Simulation summary

Compound & System & Method & Remark & Result \\
\hline
OH- and H-passivated Si(100)-(2×1) with one of each on every dimer and the OH groups lined up on a single side of the row & reaction MoO2Cl2 → MoOCl2(H)* + O* (in which the surface's Si-Si bond parts, with what it took from the surface in brackets), 1.18 nm² surface unit cell & r²SCAN+rVV10 & other bonds change too & length of the new O-Si bond in the product 1.64 Å \\
SiOCH model surface of methylated a-SiO2 (2.8 Si-CH3/nm², 1.4 OH/nm²) & reaction HCOOH → CH2O2(CH3)* (in which the surface's Si-C bond parts, with what it took from the surface in brackets), 1.45 nm² surface unit cell & r²SCAN+rVV10 & one patch of a glass that a learned potential made; the slab may have a lower form & length of the new O-Si bond in the product 1.62 Å; length of the new C-C bond in the product 1.50 Å \\